Computed values

Formula  Symmetry  System  Theory  Result  measured
NiCu3  Pmmn  (001) surface, 12.9 Å film  PBEsol  computed Eg 0.0 eV  bulk Cu0.75Ni0.25 (alloy, Fm-3m): band gap = 0 eV (metallic, no gap)
ScAl2Si2  P-3m1  (0001) surface, 6.2 Å film  PBEsol  γ_surf 1.1 J/m^2  -
YRu6P4  P-6m2  -  PBEsol  near-Fermi-level density of states (DOS, window half-width ≈ 0.4 eV) 0.468 states/eV per atom  -
CoCuInBi  Pmc21  (010) surface, 11.0 Å film  HSE06  near-Fermi-level density of states (DOS, window half-width ≈ 0.2 eV) 0.386 states/eV per atom  -
orthorhombic Cu2BSe3  Cmc2_1  (100) face, 16.4 Å thick film  PBEsol  γ_surf 0.4 J/m^2  -
tetragonal Bi4SnSc5  I4/m  (110) face, 6.6 Å thick film  r2SCAN+SOC  near-Fermi-level density of states (DOS, window half-width ≈ 0.2 eV) 0.584 states/eV per atom  -
tetragonal In4Ca9  I4/m  (101) face, 14.7 Å thick film  r²SCAN  γ_surf 0.6 J/m^2  -
cubic Au4GeSb3  Pm-3m  neutral Sb-on-Ge antisite defect (Sb(Ge)), 32-atom supercell  HSE03  near-Fermi-level density of states (DOS, window half-width ≈ 0.4 eV) 0.409 states/eV per atom  -